First-principles data

Compound	Symmetry	Functional	Result
MnGa2N3	Imm2	DFT-r2SCAN	largest atomic moment 3.27 μB; magnetisation 0.67 T; size of the spin polarisation at Fermi level 100 %; lead of parallel spins over the best other order 22 meV per magnetic atom
BaY2F8	C2/m	DD-r2SCANH with spin-orbit coupling	excess of the least direct gap over the band gap by DD-r2SCANH 0.06 eV